First-principles data

Crystal; System; Theory; Remark; Ru 3d5/2 core-level binding energy (CLBE, Fermi-level reference, aligned to one measured peak) [eV]; XPS chemical shift of Ru 3d5/2 from the substrate component [eV]
bare (0001)-oriented ruthenium surface; "surface Ru atom (bonded to 9 Ru, and to Ti of the adsorbate; level with the adsorbate-free surface's top heavy atom; one of 2 alike) beside the adsorbed product of the step Ti(NMe2)3* → Ti(NMe2)2* + NMe2* (earlier: Ti(NMe2)4 dissociates at its bond to NMe2), adsorbed at an areal density of 0.99/nm²"; PBEsol ΔSCF on r2SCAN+rVV10 geometries; "its lab check passed, but had no case like this; the product may have lower forms"; 279.59; -0.41